First-principles data

Formula & Symmetry & System & Theory & Remark & Result \\
\hline
BaMgBiF & P4/nmm & at 300 K & r2SCAN+rVV10 & - & median free path (heat carriers) 23 nm; median speed (heat carriers) 1.7 km/s; median lifetime (heat carriers) 14 ps \\
TeO2 & Pnma, No. 62 & - & r2SCAN+rVV10 and r2SCAN & - & electron Frohlich coupling 1.89; electron polaron binding 101 meV; electron polaron mass 0.61 m_e; hole Frohlich coupling 4.57; hole polaron binding 254 meV; mean longitudinal polar phonon 54 meV \\
P2S3 & Pmn21, No. 31 & 300 K & r2SCAN+rVV10 & - & lattice thermal conductivity within one 100 nm grain (a) 6.2 W/(m K); lattice thermal conductivity within one 100 nm grain (b) 0.71 W/(m K); lattice thermal conductivity within one 100 nm grain (c) 3.1 W/(m K) \\
A15 V3Co & - & 300 K & r²SCAN & metallic, and in good metals electrons carry most of the heat; the lattice part leaves out scattering by electrons, so may be too high & electronic thermal conductivity by Wiedemann Franz at 300 K 31 W/(m K); lattice thermal conductivity 87 W/(m K); isotopically pure lattice thermal conductivity 87 W/(m K); lattice thermal conductivity in 100 nm grains 45 W/(m K); lattice thermal diffusivity 29 mm²/s; isochoric heat capacity 3.03 MJ/(m³ K); heat capacity weighted anharmonic linewidth percent of frequency 0.11 \\
Ag2HgSnSe2S2 & C2 & electrons & r2SCAN+SOC & The undoped crystal's own electrons and holes change the coefficient by 10 μV/K or more up to 10¹⁸ per cm³ at 600 K and up to 10¹⁹ at 900 K, and the second set's often at heavier doping and lower temperature too. Those values hang on the gap, and on giving electrons and holes the same relaxation time. r2SCAN usually makes a gap too narrow. HSE06 gives these bands a gap of 0.74 eV & Seebeck coefficient at 300 K (doping 1e+18 per cm³) -174 μV/K; Seebeck coefficient at 300 K (doping 1e+19 per cm³) -62 μV/K; Seebeck coefficient at 300 K (doping 1e+20 per cm³) -24 μV/K \\
MgZnO2 & Pmc21 & - & r²SCAN & - & specific heat at 300 K 0.630 J/(g K) \\
BiSbF8 & P21/m, No. 11 & negative charge carriers (e⁻) & r2SCAN+SOC & - & Seebeck coefficient at 900 K (doping 1e+18 per cm³) -647 μV/K; Seebeck coefficient at 900 K (doping 1e+19 per cm³) -449 μV/K; Seebeck coefficient at 900 K (doping 1e+20 per cm³) -257 μV/K; Seebeck coefficient at 900 K (doping 1e+21 per cm³) -97 μV/K \\
Mn2FeWO6 & P1, No. 1 & - & r2SCAN+U and HSE06 & signs depend on the cell's orientation & piezoelectric strain coefficient (d21) 3.4 pC/N; piezoelectric strain coefficient (d22) -3.5 pC/N; piezoelectric strain coefficient (d23) 1.2 pC/N; piezoelectric strain coefficient (d24) -10.4 pC/N; piezoelectric strain coefficient (d25) -5.4 pC/N; piezoelectric strain coefficient (d26) 3.7 pC/N \\
wurtzite-stannite Cu2ZnSiS4 & - & hole-type charge carriers & r2SCAN+SOC & - & Seebeck coefficient at 600 K (doping 1e+18 per cm³) 657 μV/K; Seebeck coefficient at 600 K (doping 1e+19 per cm³) 460 μV/K; Seebeck coefficient at 600 K (doping 1e+20 per cm³) 271 μV/K; Seebeck coefficient at 600 K (doping 1e+21 per cm³) 127 μV/K \\
monoclinic MoTe2 & - & - & r2SCAN+rVV10 & - & percent change of axes for 1 percent of volume (a) 0.05; percent change of axes for 1 percent of volume (b) 0.00; percent change of axes for 1 percent of volume (c) 0.93 \\
ordered MoSe0.5S1.5 & P3m1, No. 156 & 600 K & r2SCAN+rVV10 & - & median speed (heat carriers along the best direction) 3.0 km/s; median lifetime (heat carriers along the best direction) 16 ps \\
Ca4BiSbS & I4mm, No. 107 & hole-type charge carriers & r2SCAN+SOC & The undoped crystal's own electrons and holes change the coefficient by 10 μV/K or more up to 10¹⁸ per cm³ at 900 K, and the second set's often at heavier doping and lower temperature too. Those values hang on the gap, and on giving electrons and holes the same relaxation time. r2SCAN usually makes a gap too narrow. HSE06 gives these bands a gap of 1.03 eV & highest power factor over relaxation time (300 K) 3.0 ×10¹⁰ W/(m K² s); highest power factor over relaxation time (600 K) 9.6 ×10¹⁰ W/(m K² s); highest power factor over relaxation time (900 K) 17 ×10¹⁰ W/(m K² s) \\